Q: What does PET-MAD-S 1.6+D3(BJ) (machine-learned potential) give for Cd3Hg2S3Se2 in R3m?
A: The lowest ω_opt(Γ) (< 0 if imaginary) is 16.50 cm-1.

Task: estimate the MACE-MPA-0 (machine-learned potential) result for MnHg5Se2Te4 in Cm.
Answer: lowest ω_opt(Γ) (< 0 if imaginary) 23.24 cm-1

Task: estimate the PET-OMat-S (machine-learned potential) result for CoFeCaSb2 in I-4m2 (remark: not the ground state).
Answer: lowest ω_opt(Γ) (< 0 if imaginary) 80.10 cm-1

Q: What does PET-OMAD-S (machine-learned potential) give for CsGeI2Br in Pmmm (-1% biaxial strain in the (001) plane)?
A: The lowest ω_opt(Γ) (< 0 if imaginary) is -76.47 cm-1.

Task: estimate the PET-OMat-S (machine-learned potential) result for PtTi3Si4 in Pm.
Answer: lowest ω_opt(Γ) (< 0 if imaginary) 78.72 cm-1

Q: What does GGA-PBE give for CaF2-type cobalt disilicide (-0.5% uniaxial strain along [111])?
A: The lowest ω_opt(Γ) (< 0 if imaginary) is 325.2 cm-1.

Task: estimate the r2SCAN meta-GGA result for RbNiCl3 in P63/mmc (-2.25% biaxial strain in the (0001) plane).
Answer: lowest ω_opt(Γ) (< 0 if imaginary) 45.99 cm-1

Q: What does PET-OMat-S (machine-learned potential) give for YPt2Sn2 in I4/mmm?
A: The lowest ω_opt(Γ) (< 0 if imaginary) is -50.63 cm-1.

Q: What does EAM (force field) give for Pt3W4 in I4mm (remark: doubtful: it relaxed to a cell whose proportions differ from the given one's by over 8%)?
A: The lowest ω_opt(Γ) (< 0 if imaginary) is 37.35 cm-1.

Q: What does bond-order (force field) give for hexagonal cadmium selenide (+2.4% biaxial strain in the (0001) plane, other dimensions held)?
A: The lowest ω_opt(Γ) (< 0 if imaginary) is 57.83 cm-1.

Task: estimate the MACE-MPA-0 (machine-learned potential) result for MgHgTe2 in P63mc.
Answer: lowest ω_opt(Γ) (< 0 if imaginary) 19.48 cm-1

Q: What does GGA-PBEsol give for SnCd3Se3Te in P3m1 (on the lattice of Cd3ZnSe3Te)?
A: The lowest ω_opt(Γ) (< 0 if imaginary) is -34.65 cm-1.

Task: estimate the SevenNet-l3i5 (machine-learned potential) result for HfRe2 in P63/mmc (+1.5% biaxial strain in the (0001) plane, other dimensions held).
Answer: lowest ω_opt(Γ) (< 0 if imaginary) 54.76 cm-1

Q: What does GGA-PBE give for PbSiO4 in I-4?
A: The lowest ω_opt(Γ) (< 0 if imaginary) is 115.2 cm-1.

Q: What does PET-MAD-S 1.6 (machine-learned potential) give for La5Sb3 in P63/mcm (on the lattice of La5Pb3)?
A: The lowest ω_opt(Γ) (< 0 if imaginary) is 45.73 cm-1.

Q: What does GGA-PBEsol give for an ultrathin sheet of platinum ditelluride?
A: The lowest ω_opt(Γ) (< 0 if imaginary) is 130.8 cm-1.

Q: What does vdW-DF-C09 give for SrBr2 in P42/mnm?
A: The lowest ω_opt(Γ) (< 0 if imaginary) is -42.99 cm-1.

Q: What does GGA-PBE give for wurtzite aluminum antimonide (+2.4% biaxial strain in the (11-20) plane, other dimensions held)?
A: The lowest ω_opt(Γ) (< 0 if imaginary) is 51.21 cm-1.

Task: estimate the DFT-LDA result for B1 lithium chloride (-2% biaxial strain in the (110) plane).
Answer: lowest ω_opt(Γ) (< 0 if imaginary) 232.0 cm-1

Task: estimate the PET-OMat-S (machine-learned potential) result for PtK2SeS in Pmmm (-1.6% biaxial strain in the (001) plane).
Answer: lowest ω_opt(Γ) (< 0 if imaginary) 32.40 cm-1

Q: What does GGA-PBEsol give for half-Heusler CuMgSb (+1.5% biaxial strain in the (001) plane)?
A: The lowest ω_opt(Γ) (< 0 if imaginary) is 157.6 cm-1.

Q: What does GGA-PBEsol give for Y2Al5GaN8 in P4/mmm (on the lattice of Y2Sc5GaN8)?
A: The lowest ω_opt(Γ) (< 0 if imaginary) is -249.1 cm-1.

Q: What does r2SCAN meta-GGA give for antiperovskite InLu3N?
A: The lowest ω_opt(Γ) (< 0 if imaginary) is 111.7 cm-1.

Task: estimate the GGA-PBEsol result for GaIn2P3 in I-4m2.
Answer: lowest ω_opt(Γ) (< 0 if imaginary) 62.92 cm-1

Task: estimate the GGA-PBEsol result for NiMn in P-6m2 (remark: not the ground state; doubtful).
Answer: lowest ω_opt(Γ) (< 0 if imaginary) 185.5 cm-1

Task: estimate the PBE+D3(BJ) result for HgCdSTe in P3m1.
Answer: lowest ω_opt(Γ) (< 0 if imaginary) 18.27 cm-1

Task: estimate the PET-OMat-S (machine-learned potential) result for W2ZrTiN4 in Pmm2.
Answer: lowest ω_opt(Γ) (< 0 if imaginary) -156.8 cm-1

Task: estimate the GGA-PBEsol result for B2 RuHf (-1% biaxial strain in the (110) plane).
Answer: lowest ω_opt(Γ) (< 0 if imaginary) 170.3 cm-1

Task: estimate the GGA-PBEsol result for wurtzite magnesium telluride in P63mc.
Answer: lowest ω_opt(Γ) (< 0 if imaginary) 36.45 cm-1, ⟨ε∞⟩ 5.573, directionally averaged long-wavelength refractive index 2.361 and birefringence Δn (ne − no) 0.028

Task: estimate the GGA-PBEsol result for MgZnSn2O6 in R3.
Answer: lowest ω_opt(Γ) (< 0 if imaginary) 126.1 cm-1

Q: What does DFT-LDA give for Al2NP in P3m1 (+6.75% shear strain between [0001] and [1-100])?
A: The lowest ω_opt(Γ) (< 0 if imaginary) is 146.6 cm-1.

Q: What does PET-OMAD-S (machine-learned potential) give for wurtzite GaSb in P63mc (-3% biaxial strain in the (10-10) plane)?
A: The lowest ω_opt(Γ) (< 0 if imaginary) is 33.43 cm-1.